DFT results

At the optB88-vdW level, Al$_2$GaN$_2$As (P1) shows a density of states within about 0.4 eV of the Fermi level of 0.065 states/eV per atom.

According to DFT (r2SCAN), the (100) facet of Mo$_2$Ti$_2$N$_3$ (I4/mmm) (slab thickness = 4.2 Å) has a density of states within about 0.2 eV of the Fermi level of 0.676 states/eV per atom.

At the DFT (LDA) level, the (11-20) facet of GaTi$_2$C (R-3m) (slab thickness = 9.1 Å) shows a work function of 3.6 eV.

At the DFT (r2SCAN) level, the $\mathrm{V_{P}}^{×}$ defect (site 1 of 2) in Cu$_3$P$_2$O$_8$ (R3) (supercell of 26 atoms) (remark: not the ground state) shows a mean outward shift of the defect site's first shell of neighbours of -0.308 Å and a largest shift of a host atom of 1.487 Å.

At the r2SCAN+D3(BJ) level, H$_2$HgNBr (Pmma) shows a calculated band gap of 2.5 eV.

According to rVV10, a two-dimensional crystal of monoclinic 1T'-WTe$_2$ (3 layers thick) has a cleavage energy of 0.5 J/m2.

According to r2SCAN+SOC, the $\mathrm{V_{Pt}}^{×}$ defect (next to 3 Ca and 6 Ge) in PtCaGe (P31m) (supercell of 27 atoms) has a density of states within about 0.4 eV of the Fermi level of 0.509 states/eV per atom.

At the r2SCAN+SOC level, the (11-20) surface of Cd5S3Te2 (R3m) (4.3 Å film) (remark: doubtful: it includes the strain energy of another functional's geometry) shows a surface energy of 0.3 J/m2.

According to DFT (PBEsol), the $\mathrm{Ca_{Ba}}$ defect (site 1 of 2) in LaBa$_3$Te$_4$ (Cmmm) (on 1 of 12 sublattice sites) has a density of states within about 0.4 eV of the Fermi level of 0.392 states/eV per atom.

According to r2SCAN+rVV10+SOC, the (001) facet of WYN$_3$ (Cmcm) (slab thickness = 9.0 Å) has an ionization energy of 6.7 eV.

At the DFT (r2SCAN) level, V2Mn3Ru3 (R3m) (remark: doubtful) shows a lattice constant a of 4.242 Å and a lattice constant c of 20.76 Å.

According to DFT (r2SCAN), the $\mathrm{In_{Ge}}$ defect in Ti$_2$Ge (I4/mcm) (on 1 of 8 sublattice sites) has a lattice constant a of 6.228 Å, a lattice constant c of 5.116 Å, a mean distance from the doped site to its 10 nearest neighbours of 2.733 Å and a change in volume per atom of 2.444 %.

At the DFT (r2SCAN) level, NbRb$_3$S$_2$Te$_2$ (Fmm2) shows a bulk modulus of 14 GPa.

At the hybrid DFT (HSE06) level, the (100) facet of AlB$_2$PAs$_2$ (Imm2) (slab thickness = 3.5 Å) shows an ionization energy of 6.0 eV.

According to MS-B86bl, the $\mathrm{S_{Se}}$ defect (site 6 of 7) in Zr$_2$Hf$_3$Se$_7$Te$_3$ (P3m1) (on 1 of 21 sublattice sites) (remark: doubtful: it includes the strain energy of another functional's geometry) has a substitution energy of -0.3 eV.

According to HSE12s, the (100) surface of LaTiGe (P4/nmm) (8.2 Å film) has a density of states within about 0.2 eV of the Fermi level of 0.337 states/eV per atom, a spin polarisation near the Fermi level of -15.63 % and a largest spin moment on one atom of 1.081 μB.

According to BEEF-vdW, the $\mathrm{Hf_{V}}^{×}$ defect in a sheet of V$_2$TiHfSe$_8$ (36-atom simulation cell, with respect to the elemental phases) (remark: doubtful: it includes the strain energy of another functional's geometry) has a formation energy of -1.6 eV.

At the HISS level, the (10-10) facet of Al$_2$Mo$_3$Ti$_3$ (R32) (slab thickness = 8.1 Å) shows a density of states within about 0.2 eV of the Fermi level of 0.544 states/eV per atom.

According to hybrid DFT (HSE06), the $\mathrm{Cl_{Br}}$ defect in Sr$_2$H$_2$BrI (P4mm) (on 1 of 4 sublattice sites) has a calculated widest gap near the Fermi level of 4.547 eV and a calculated gap between filled and empty levels of 4.547 eV.

At the HSE03 level, the (11-20) facet of Ga$_3$InN$_2$As$_2$ (P3m1) (slab thickness = 7.2 Å) shows a calculated band gap of 1.0 eV.

According to DFT (LDA), the (100) facet of GaZn$_3$Cu (Cmcm) (slab thickness = 8.6 Å) has a surface energy of 1.0 J/m2.

At the DFT (r2SCAN) level, the $\mathrm{V_{As}}^{×}$ defect (site 1 of 3) in ordered Ga$_{0.8}$Al$_{0.2}$As (I-4m2) (supercell of 50 atoms) shows a calculated widest gap near the Fermi level of 0.631 eV and a calculated gap between filled and empty levels of 0.095 eV. In experiments on Ga0.8Al0.2As (alloy, F-43m), the band gap is 1.7 eV (film, host layers of quantum well solar cell).

According to OFR2, the $\mathrm{H_{i}}^{×}$ defect in Al$_5$Ag (P4/mmm) (24-atom simulation cell, Al-rich chemical potentials) (remark: doubtful: it includes the strain energy of another functional's geometry) has a formation energy of 0.7 eV.

At the HSE06+D3(BJ) level, the $\mathrm{v_{Br}}^{×}$ defect (1-fold site) in VS$_2$N$_3$Br$_2$ (P-1) (supercell of 32 atoms) shows a net spin moment of the cell of 1 μB and a largest spin moment on one atom of 1.075 μB.

At the MACE-MPA-0 (machine-learned potential) level, Y3Cu2Zn4 (C2/m) shows a shear modulus (Hill average) of 25.72 GPa, a Young's modulus (Hill average) of 67.60 GPa, a Poisson's ratio (Hill average) of 0.314, a longitudinal speed of sound in a polycrystal of 3.950 km/s, a transverse speed of sound in a polycrystal of 2.056 km/s and an elastic Debye temperature of 252.9 K.

At the DFT (PBEsol) level, the (111) facet of Pt$_6$Cr$_2$B (Fm-3m) (slab thickness = 4.6 Å) (remark: doubtful: the result may have an error that comes from the set-up or the analysis) shows a largest spin moment on one atom of 3.130 μB.

According to PET-OMat-S (machine-learned potential), Hf substituting for La in Rb3LaCl6 (R-3) (1 in 4) has a substitution energy of 2.5 eV.

According to MACE-MPA-0 (machine-learned potential), CoCr$_2$ (I4/mmm) has a lowest optical phonon at the zone centre (negative if imaginary) of 92.05 cm⁻¹.

According to hybrid DFT (HSE06), Ga substituting for C (next to 4 Sn) in SnSi3C (Imm2) (1 in 10) has a density of states within about 0.4 eV of the Fermi level of 0.055 states/eV per atom.

According to DFT (r2SCAN), a (101)-oriented film of Mn$_2$TaTi$_3$ (thickness ≈ 11 Å, indices referred to the ordered cell, Cr substituted for the outermost Mn) has a density of states within about 0.2 eV of the Fermi level of 0.759 states/eV per atom, a spin polarisation near the Fermi level of -6.73 % and a largest spin moment on one atom of 3.735 μB.

According to hybrid DFT (HSE06), the (100) facet of NiVLaP$_2$ (I-4m2) (slab thickness = 5.7 Å) (remark: doubtful: it includes the strain energy of another functional's geometry) has a surface energy of 1.6 J/m2.

According to WC, the (0001) facet of Cu$_3$Zr (P6$_3$/mmc) (slab thickness = 6.3 Å) has a density of states within about 0.2 eV of the Fermi level of 0.958 states/eV per atom.